Ba2 In1 Ir1 O6 (space group C2/m, #12) / DFT (PBEsol) / mean distance from the Ba site to its 5 nearest neighbours 2.791 Å